Simulation summary

Within AM05, Sn2Ag3Au3 [Amm2, no. 38] (remark: doubtful) is found to have an electronic density of states near the Fermi level (within about 0.4 eV) of 0.310 states/eV per atom.
Within DFT-PBEsol, BiV3Sb [R-3m, no. 166] is found to have an electronic density of states near the Fermi level (within about 0.4 eV) of 0.935 states/eV per atom and an energy relative to the composition-weighted average of V3Sb2 and V3Bi2 in their R-3m forms of 21.09 meV atom⁻¹.
Within DFT-PBE, neutral interstitial nitrogen (N_i) in Al2SrSi2 [P-3m1, no. 164] (45-atom simulation cell) is found to have an electronic density of states near the Fermi level (within about 0.4 eV) of 0.182 states/eV per atom.
Within DFT-PBEsol, B2 HgLi is found to have an electronic density of states near the Fermi level (within about 0.4 eV) of 0.325 states/eV per atom.
Within DFT-PBEsol, Al6NbTi [Cmmm, no. 65] is found to have an electronic density of states near the Fermi level (within about 0.4 eV) of 0.335 states/eV per atom.
Within PBE+D3(BJ), P substituting for S (site 1 of 3) in NbWS3Te [P3m1] (1 in 12) (remark: doubtful) is found to have an electronic density of states near the Fermi level (within about 0.4 eV) of 0.507 states/eV per atom.
Within optB88-vdW, lead-site arsenic (AsPb) (next to 1 C) in a sheet of Pb3Si2C3 (with 8.33% arsenic) is found to have an electronic density of states near the Fermi level (within about 0.4 eV) of 0.213 states/eV per atom.
Within DFT-PBEsol, neutral antisite cadmium on the arsenic sublattice (CdAs) (8-fold site) in Cd4RbAs3 [R-3m, no. 166] (32-atom simulation cell) is found to have an electronic density of states near the Fermi level (within about 0.4 eV) of 0.143 states/eV per atom.
Within DFT-PBE, a neutral hafnium interstitial (Hf_i) in Nb2ZrHfO8 [I-42m, no. 121] (24-atom simulation cell) is found to have an electronic density of states near the Fermi level (within about 0.4 eV) of 0.237 states/eV per atom.
Within DFT-r2SCAN, neutral interstitial lithium (Li_i) in SnMgN2 [P-6m2, no. 187] (32-atom simulation cell) is found to have an electronic density of states near the Fermi level (within about 0.4 eV) of 0.042 states/eV per atom.
Within DFT-r2SCAN, PtSe [P4_2/mmc, no. 131] is found to have an electronic density of states near the Fermi level (within about 0.4 eV) of 0.160 states/eV per atom.
Ag3As [P6_3cm, no. 185] was studied in DFT (LDA), where its electronic density of states near the Fermi level (within about 0.4 eV) equals 0.247 states/eV per atom.
The neutral carbon vacancy (VC) (site 1 of 5) in ZrHfAl4C5 [R3m, no. 160] (33-atom simulation cell) was studied in DFT-PBEsol, where its electronic density of states near the Fermi level (within about 0.4 eV) equals 0.156 states/eV per atom.
Within DFT-PBEsol, NiCoMo6B6 [C2/m, no. 12] is found to have an electronic density of states near the Fermi level (within about 0.4 eV) of 0.409 states/eV per atom and an energy relative to the composition-weighted average of Mo3CoB3 and Mo3NiB3 in their Cmcm forms of -2.490 meV atom⁻¹.
Ti3CN2 [P-3m1, no. 164] was studied in DFT-PBE, where its electronic density of states near the Fermi level (within about 0.4 eV) equals 0.363 states/eV per atom.
Nb2TaCN2 [P3m1, no. 156] was studied in revPBE, where its electronic density of states near the Fermi level (within about 0.4 eV) equals 0.396 states/eV per atom.
Ta3HfO8 [Pmmm, no. 47] was studied in DFT-PBEsol, where its electronic density of states near the Fermi level (within about 0.4 eV) equals 0.389 states/eV per atom.
Within DFT-r2SCAN, platinum-site gold (AuPt) (6-fold site) in jacutingaite (HgPt2Se3) (with 8.33% gold) is found to have an electronic density of states near the Fermi level (within about 0.4 eV) of 0.178 states/eV per atom.
Silicon-site antimony (SbSi) in Ru2YSi2 [I4/mmm, no. 139] (1/10 substitution) was studied in AM05, where its electronic density of states near the Fermi level (within about 0.4 eV) equals 0.498 states/eV per atom.
P substituting for Se in HfReS2Se2 [P-6m2] (under +2.4% of biaxial strain in the (0001) plane (on the ordered crystal's own axes), 1 in 8) was studied in rev-vdW-DF2, where its electronic density of states near the Fermi level (within about 0.4 eV) equals 0.448 states/eV per atom.
Within SCAN, A15 Mo3Ge is found to have an electronic density of states near the Fermi level (within about 0.4 eV) of 0.480 states/eV per atom.
Nickel-site copper (CuNi) (site 1 of 3) in Ni5Pt3PdFe3 [Pmmm, no. 47] (with 10% copper) was studied in DFT-PBE, where its electronic density of states near the Fermi level (within about 0.4 eV) equals 0.882 states/eV per atom, its spin polarization P close to the Fermi level equals -49.49 %, its cell spin magnetic moment equals 26.98 Bohr magnetons and its maximum local spin moment equals 3.075 Bohr magnetons.
Within WC, aluminum-site germanium (GeAl) (site 1 of 3) in Al5Ni [C2/m, no. 12] (20% germanium-substituted, +4.5% equibiaxial strain in (001) ∥ cubic {111}) is found to have an electronic density of states near the Fermi level (within about 0.4 eV) of 0.429 states/eV per atom.
Within TPSS, the neutral selenium vacancy (VSe) (site 3 of 5) in W2Nb2Se5Te3 [P3m1, no. 156] (36-atom simulation cell) is found to have an electronic density of states near the Fermi level (within about 0.4 eV) of 0.455 states/eV per atom.